formula, symmetry, functional, net magnetic moment μ [Bohr magnetons per atom]
La8Sn5S, I-4, r2SCAN, 0.13